DFT results

Crystal, Symmetry, Theory, Result
AgIn3Se5, P1, r2SCAN+rVV10, electron density of states mass 0.12 m_e; effective density of conduction states at 300 K 1e+18 per cm³; distance to the next conduction band 2.45 eV; hole mass 0.70 m_e; hole density of states mass 1.2 m_e; effective density of valence states at 300 K 3.2e+19 per cm³
CsAcMo2O8, P-3m1, DFT (r2SCAN), electron density of states mass 3.3 m_e; effective density of conduction states at 300 K 1.5e+20 per cm³; distance to the next conduction band 0.00 eV; hole mass 8.0 m_e; hole density of states mass 16 m_e; effective density of valence states at 300 K 1.6e+21 per cm³
W3MoSe6S2, P3m1, r2SCAN+rVV10, electron density of states mass 0.95 m_e; effective density of conduction states at 300 K 2.3e+19 per cm³; distance to the next conduction band 0.61 eV; hole mass 1.0 m_e; hole density of states mass 0.88 m_e; effective density of valence states at 300 K 2.1e+19 per cm³
Cs3NaPu2O9, P-3m1, DFT (r2SCAN), electron density of states mass 7.0 m_e; effective density of conduction states at 300 K 4.6e+20 per cm³; distance to the next conduction band of its spin 0.00 eV; hole mass 3.9 m_e; hole density of states mass 9.0 m_e; effective density of valence states at 300 K 6.8e+20 per cm³